DFT results

* W (space group Pm-3n), A15 structure, in shear on (001) along [110], other stresses relaxed: r²SCAN shear modulus G at small strain 108 GPa